{"compound": "orthorhombic GeSc₂Se₂Te₂", "space_group": "Pmm2", "system": "+0.75% biaxial strain parallel to (010)", "method": "PBE", "strain-induced change in total energy [meV atom⁻¹]": 0.823, "direction-averaged in-plane stress σip (positive for tension) [GPa]": 0.835}
{"compound": "monoclinic Na₄ZrCO₆", "space_group": "C2", "system": "+1.5% biaxial strain parallel to (010)", "method": "PBE", "unit-cell parameter a [Å]": 11.30, "cell parameter along the b axis [Å]": 5.910, "cell parameter along the c axis [Å]": 6.399, "density [g/cc]": 2.703, "average nearest-neighbour interatomic distance [Å]": 1.838, "smallest first-neighbour distance of sodium [Å]": 2.235}